With band alignment (HSE06, as a correction to r2SCAN+rVV10), we obtain for the (1 1 0) facet of Cs2AgYCl6 in Fm-3m (against: InP) (remark: about 1.4 eV more on a face of like energy) a barrier for electrons from InP by HSE06 at the most stable face of 2.02 eV.
Calculations on the (0 0 1) facet of KLiMgTe2 in I-4m2 (against: InP) with band alignment (HSE06, as a correction to r2SCAN+rVV10) yield a barrier for electrons from InP by HSE06 at the most stable face of 3.42 eV, a barrier for holes from InP by HSE06 at the most stable face of -1.83 eV and a limiting barrier from InP by HSE06 of -1.83 eV.